Calculations on Sb3AsS3 [R-3m] with LDA yield a near-Fermi-level density of states (DOS, window half-width ≈ 0.4 eV) of 0.105 states/eV per atom.

Calculations on Ag9Al5Ga [R3] with GGA-PBEsol (remark: doubtful) yield a near-Fermi-level density of states (DOS, window half-width ≈ 0.4 eV) of 0.266 states/eV per atom.

With rev-vdW-DF2, we obtain for V2Ti2S5Se3 [Pm] (on the lattice of V2Sn2S5Se3) a near-Fermi-level density of states (DOS, window half-width ≈ 0.4 eV) of 0.612 states/eV per atom, a spin polarisation near the Fermi level of 65.39 % and a highest spin magnetic moment among all atomic sites of 1.131 μ_B.

Calculations on ordered Cu2Sn0.5Ge0.5Te3 [Cm] (uniaxially strained by +1% along [010], zero transverse strain) with BEEF-vdW yield a near-Fermi-level density of states (DOS, window half-width ≈ 0.4 eV) of 0.237 states/eV per atom.

With GGA-PBEsol, we obtain for Y2NiPtGa4Al8 [I4/mmm] (remark: doubtful) a near-Fermi-level density of states (DOS, window half-width ≈ 0.4 eV) of 0.237 states/eV per atom.

Calculations on RuCoIr6 intermetallic [P4/mmm] with r²SCAN (remark: doubtful: a missing or small moment may come from starting with too little spin, or none) yield a near-Fermi-level density of states (DOS, window half-width ≈ 0.4 eV) of 1.014 states/eV per atom.

Calculations on the strontium titanium iron oxide Sr3TiFe2O9 [P4/mmm] with r²SCAN yield a near-Fermi-level density of states (DOS, window half-width ≈ 0.4 eV) of 0.109 states/eV per atom, a spin polarisation near the Fermi level of 26.25 % and a highest spin magnetic moment among all atomic sites of 3.409 μ_B.

Calculations on WNb3S7Te [Pm] with rev-vdW-DF2 yield a near-Fermi-level density of states (DOS, window half-width ≈ 0.4 eV) of 0.635 states/eV per atom.

With LDA, we obtain for Ru7Si2O12 [C2/c] a near-Fermi-level density of states (DOS, window half-width ≈ 0.4 eV) of 0.598 states/eV per atom.

With vdW-DF-cx, we obtain for Ag2InSeS2 [Cc] a near-Fermi-level density of states (DOS, window half-width ≈ 0.4 eV) of 0.488 states/eV per atom.

With HSE12, we obtain for the niobium tungsten chromium nitride Nb4WCr3N4 [Amm2] a near-Fermi-level density of states (DOS, window half-width ≈ 0.4 eV) of 0.256 states/eV per atom.

With r²SCAN, we obtain for Sc4SbS2 [Cmcm] (-3% isotropic strain within the (001) plane) a near-Fermi-level density of states (DOS, window half-width ≈ 0.4 eV) of 0.526 states/eV per atom, an energy relative to the unstrained structure of 17.36 meV/atom and an average in-plane normal stress (+ tensile, − compressive) of -4.618 GPa.

Calculations on Ru2Ir9Co intermetallic [P4/mmm] (ε_biax = +1% in the (100) plane, all other strains zero) with r²SCAN yield a near-Fermi-level density of states (DOS, window half-width ≈ 0.4 eV) of 0.922 states/eV per atom and a spin polarisation near the Fermi level of -2.74 %.

Calculations on the hafnium niobium tungsten carbide Hf2Nb2WC5 [R3m] (3 GPa) with r²SCAN yield a near-Fermi-level density of states (DOS, window half-width ≈ 0.4 eV) of 0.274 states/eV per atom.

Calculations on the silver zirconium selenide Ag3ZrSe4 [Pc] with GGA-PBEsol yield a near-Fermi-level density of states (DOS, window half-width ≈ 0.4 eV) of 0.399 states/eV per atom and a total energy with respect to the Fmm2-ordered phase of 3.040 meV/atom.

With r2SCAN+rVV10, we obtain for TaWS2Te2 [P3m1] a near-Fermi-level density of states (DOS, window half-width ≈ 0.4 eV) of 0.472 states/eV per atom.

With GGA-PBEsol, we obtain for Mg3PdAu5Zn3 intermetallic [Imm2] (+1% axial strain in the [100] direction) a near-Fermi-level density of states (DOS, window half-width ≈ 0.4 eV) of 0.261 states/eV per atom, an energy relative to the unstrained structure of 0.515 meV/atom and a uniaxial stress σ (positive in tension) of 0.541 GPa.

With r2SCAN-L, we obtain for Y3Cu2Pd2Ga4 intermetallic [Cm] (+4.5% isotropic strain within the (001) plane) a near-Fermi-level density of states (DOS, window half-width ≈ 0.4 eV) of 0.582 states/eV per atom.

Calculations on W6CoMn2Ni3 [P4mm] (on the lattice of Fe6CoMn2Ni3) with MGGAC yield a near-Fermi-level density of states (DOS, window half-width ≈ 0.4 eV) of 0.709 states/eV per atom.

Calculations on K2ZrTaN6 [I4/mmm] with optB88-vdW yield a near-Fermi-level density of states (DOS, window half-width ≈ 0.4 eV) of 1.017 states/eV per atom.

Calculations on BeCu2PbSe4 [Ama2] (+1.5% shear strain between [010] and [001]) with GGA-PBEsol yield a near-Fermi-level density of states (DOS, window half-width ≈ 0.4 eV) of 0.407 states/eV per atom, an energy relative to the unstrained structure of 0.388 meV/atom and a shear component of the stress tensor of 0.363 GPa.

With GGA-PBEsol, we obtain for the iron bismuth oxide FeBiO4 [I4_1/a] (3 GPa) a near-Fermi-level density of states (DOS, window half-width ≈ 0.4 eV) of 0.414 states/eV per atom, a spin polarisation near the Fermi level of 52.71 % and a highest spin magnetic moment among all atomic sites of 2.166 μ_B.

Calculations on Co6HfTaTiSi6 [Fmm2] with r²SCAN yield a near-Fermi-level density of states (DOS, window half-width ≈ 0.4 eV) of 0.484 states/eV per atom.

With vdW-DF2, we obtain for Ta3FeNi intermetallic [Cmme] a near-Fermi-level density of states (DOS, window half-width ≈ 0.4 eV) of 0.868 states/eV per atom, a spin polarisation near the Fermi level of -5.94 % and a highest spin magnetic moment among all atomic sites of 1.696 μ_B.